DFT results

Within HSE06 hybrid DFT, SiSb4Se7 (P-3m1) is found to have a calculated min. direct gap of 0.376 eV.
ordered Mg₃Si₀.₅Ge₁.₅ (#38) was studied in r2SCAN meta-GGA, where its density of states within about 0.4 eV of the Fermi energy equals 0.274 states/eV per atom.
Pd₇Al₃ (#12) ((010) biaxial strain, ε = -1.6%) was studied in HSE06 hybrid DFT, where its calculated electronic band gap equals 0.00 eV.
TaV₅Rh₂ (#115) ((001) biaxial strain, ε = +1%) was studied in r2SCAN meta-GGA, where its cell volume per atom equals 14.3 Å³/atom.
Within WC, Sc₄CSb₂ (#139) is found to have a formation energy per atom of -0.95 eV per atom.
Within r2SCAN meta-GGA, HfZrOsCo (#216) is found to have a net magnetic moment μ of 0.28 μB per atom.
SrCaAg₂F₈ (#97) was studied in GGA-PBEsol, where its cell volume per atom equals 14.5 Å³/atom.
Within mTASK, WS₂ (tungsten disulfide) (#187) (1.5 GPa) (remark: doubtful) is found to have an effective mass of electrons of 0.40 m_0.